{"compound": "Sr2H3I", "space_group": "P-3m1", "method": "r²SCAN+rVV10", "density [g/cm³]": 4.33, "energy above competing phases [meV/atom]": -3, "cohesive energy [eV/atom]": 3.10}